Task: estimate the r²SCAN+rVV10//rev-vdW-DF2 result for *HI → *H + *I on Ir(111), I precoverage 5.8 atoms/nm² (cell cross-section 1.03 nm^2) (remark: the same calculation in rev-vdW-DF2 missed its lab check on clean surfaces' barriers; any barrier to entering the layer is left out).
Answer: energy of the transition state relative to the gas-phase reactant -0.79 eV